First-principles data

rhombohedral Nb₂CN [R3m] / r2SCAN / formation energy -0.91 eV/atom